GGA-PBEsol predicts that tetragonal Ni1 Pt1 Ru2 (space group P4/mmm) has an average volume per atom of 13.1 Å3/atom.